{"compound": "chalcopyrite AgInSe2", "space_group": "I-42d", "method": "r²SCAN+D4", "formation energy [eV/atom]": -0.52, "lab value": "formation enthalpy = -241.8 kJ/mol, or -0.6265 eV/atom"}
{"compound": "barium cuprate", "space_group": "No. 63", "system": "(001) face, 8.0 Å film", "method": "DFT-PBEsol", "E_vac − E_VBM [eV]": 3.69}
{"compound": "WC-type niobium nitride", "system": "neutral N interstitial (N_i), 36-atom cell, N-rich", "method": "DFT-PBEsol", "E_f [eV]": 4.26}
{"compound": "Ni3Zn2O8", "space_group": "No. 186", "system": "neutral Zn vacancy defect (Vac_Zn) (6-fold site), 26-atom cell", "method": "DFT-r2SCAN", "average outward breathing displacement of the defect's nearest neighbours [Å]": 0.068, "largest host-atom relaxation distance [Å]": 0.079}